With PBEsol, we obtain for HfO2:Ca (Pca2₁, 6.25% cation-site substitution, 3.12% of O sites vacant for charge balance) (epitaxially strained to the (001) plane of the polar phase at +2% biaxial strain, in its own lowest-energy orientation, single Hf30Ca2O62 SQS) (remark: not checked against measurements) a shortest edge of the pseudocubic cell of 4.971 Å, a middle edge of the pseudocubic cell of 5.122 Å and a longest edge of the pseudocubic cell of 5.343 Å. Calculations on the band of the O-H stretch of hydrogen-bonded OH bonded to two Hf (the highest in wavenumber of 3 such; one mode per cell) at the reacting site after the step O-H* + TaCl5 → O-TaCl4* + HCl on hydroxylated m-HfO2(-111) with 2.3 terminal and 2.3 bridging OH groups per nm² (1.3 nm² supercell) with PBEsol (remark: not checked against measurements; the product may have lower forms) yield an infrared intensity (per cell, field normal to the surface) of 290 km/mol. With r²SCAN with semicore states, we obtain for an O atom (bonded to 1 In, 1 Ga and 2 Zn at 1.91 to 2.33 Å) in a-In–Ga–Zn–O with cation ratio In:Ga:Zn = 2:1:2 (defect-free, melt-quenched sample 5) (remark: such values missed their lab check; a learned potential made the glass) a quadrupole coupling C_Q of ¹⁷O of 1.87 MHz. Calculations on an ordered monolayer of the carboxylic acid C13H10O2 (R-COOH → RCOO* + H*, R = biphenyl-4-yl, H* on a surface anion) on bare GaN(10-10) (3.04 molecules per nm², 1 per cell) with BEEF-vdW on rev-vdW-DF2 geometries (remark: not checked against measurements) yield a reaction energy per molecule (from the uncoated surface and the gas, negative if favourable) of -3.76 eV. Calculations on the gas-phase oxidative addition Ru(PhEt) + Cl2 → Ru(PhEt)Cl2 (PhEt: ethylbenzene) with ωB97X-D3(BJ) yield a Cl-Cl distance (reacting bond in the second reactant) of 1.98 Å, a Cl-Cl Mayer bond order (reacting bond in the second reactant) of 1.10 and a Hirshfeld charge on the Cl at the reaction site in the second reactant of 0 e. With r²SCAN ΔSCF on r²SCAN+rVV10 geometries, we obtain for a Ti atom (in C4H12N2Ti; bonded to 2 N, and to 2 O of the surface) of the adsorbed product of the step O-H* + O-Ti(NMe2)3* → (O)2Ti(NMe2)2* + HNMe2 (earlier: Ti(NMe2)4 binds at O-H and loses NMe2 as HNMe2) on La2O3(0001) (hexagonal, hydroxylated, 10.0 OH/nm²) (areal coverage of 0.83 per square nanometer) (remark: not checked against measurements; one of several forms of this termination; the surface is metastable, as it has a lower form; the product may have lower forms; a little less sure, as it converged slowly; less sure for a transition metal in a compound) a core-level Ti 2p3/2 binding-energy shift (relative to Ti bonded to 4 N in gaseous Ti(NMe2)4) of -0.97 eV and a final-state (screening) part of the Ti 2p3/2 shift (relative to Ti bonded to 4 N in gaseous Ti(NMe2)4) of -0.46 eV. With HSE06, we obtain for Co on Hf's site in HfSiO4 [I41/amd] (in its lowest form at each charge) (remark: not checked against measurements) a relaxation volume (charge -2, Fermi level at the valence band top) of 3.3 Å³ and a relaxation volume (charge -2, Fermi level at the conduction band bottom) of -4.6 Å³. Calculations on cleavage of fluorine from surface-bound Al(CH3)F2, with Al(CH3)F and F both staying adsorbed, on NiAl(100) terminated by aluminum with RPBE//rev-vdW-DF2 yield an activation barrier from the adsorbed reactant of 0.32 eV and an energy of the transition state relative to the gas-phase reactant of -1.51 eV.